First-principles data

Compound; Symmetry; Functional; Calculated minimum direct band gap [eV]; Calculated electronic band gap Eg with SOC included [eV]
Sc2WO6; P42/mnm; HSE06 hybrid DFT; 3.95; 3.86